Compound; System; Functional; Remark; Oxygen 1s core-level binding energy minus its mean value in the film without defects [eV]
amorphous InGaZnO4 of low density (5.24 g/cm³); "O atom (of a hydroxyl; neighbours Zn at 1.95 Å (which has 4 O), In at 2.19 Å (6 O); H at 0.963 Å; 0.96 Å from the defect) at interstitial H (charge -1; as a hydroxyl; nearest metals Zn at 2.5 Å, Ga at 2.7 Å, In at 2.9 Å, Ga at 3.3 Å and Ga at 3.6 Å)"; LAK ΔSCF on r2SCAN geometries; "a learned potential made the glass; metals trap two of the electrons, and in HSE06 such forms are almost never as stable as charge +1; includes a lasting rearrangement of the glass; without the cell's charged background, about 0.2 eV higher per unit of positive charge"; 1.02